Formula & Symmetry & Functional & Colour CIELAB (L*) & Colour CIELAB (a*) & Colour CIELAB (b*) & Colour CIELAB (C*) \\
\hline
TaCu$_{2}$S$_{4}$ & P$\bar{4}$2m & r²SCAN+rVV10 & 51 & 3 & -11 & 12 \\
V$_{4}$C & I4$_{1}$/amd & r2SCAN & 80 & 1 & -1 & 1 \\
Ni$_{3}$Zr$_{7}$ & P6$_{3}$mc & r2SCAN & 79 & 1 & 2 & 3 \\
Pt2TiIn & Pmmn & r2SCAN & 75 & 2 & 0.00 & 2 \\
SrRh4Sn6 & I-42m & r2SCAN & 78 & 1 & 0.00 & 1 \\
Cu$_{4}$Pd$_{4}$Ba$_{3}$ & I$\bar{4}$3m & r2SCAN & 78 & 4 & 4 & 6 \\
AlPtCu$_{2}$ & F$\bar{4}$3m & r2SCAN & 82 & 1 & 11 & 11 \\
Li4TaO5 & I4/m & r2SCAN & 26 & 14 & -6 & 16 \\
CdAgLa & P$\bar{6}$m2 & r2SCAN & 84 & 2 & 14 & 14 \\
NiTiZr & P4/nmm & r2SCAN & 77 & 2 & 1 & 3 \\
Ga5Al2 & C2/c & r2SCAN & 93 & 0.00 & -2 & 2 \\
Ir$_{3}$W$_{2}$B$_{5}$ & Imm2 & r2SCAN & 77 & 0.00 & 1 & 1 \\